DFT results

- h-BN (P63/mmc), Mg on B's site next to a vacancy of N, at the measured lattice, charge -1, spin 1/2, about Cs symmetry, nucleus: B with 3 N at 1.43 Å, 2.42 Å from the atom with the most spin: r2SCAN on HSE06 geometries (remark: in a test radical the isotropic part was over 25% off the all-electron value) isotropic hyperfine parameter a for ¹¹B 6.64 MHz, dipolar hyperfine coupling T of ¹¹B (A∥ = a_iso + 2T) 3.03 MHz
- zinc-blende silicon carbide, complex of a B-for-C substitution and a N-for-C substitution, 3C polytype, charge +1, spin 1/2, about Cs symmetry, nucleus: B with 4 Si at 1.91 to 1.98 Å, part of the defect and with the most spin: hybrid DFT (HSE06) (remark: in a test radical the isotropic part was over 25% off the all-electron value) isotropic hyperfine parameter a for ¹¹B 7.27 MHz, dipolar hyperfine coupling T of ¹¹B (A∥ = a_iso + 2T) 23.1 MHz